Within GGA-PBEsol, Mn$_{3}$Fe$_{6}$SiGe$_{2}$ [Immm, no. 71] is found to have a mean nearest-neighbour (NN) distance of germanium for a coordination number of 8 of 2.435 Å.